Computed values

PBEsol predicts that a sheet of ZrTeSe has an energy of mixing from ZrSe2 and ZrTe2 as such sheets of 5.014 meV/atom.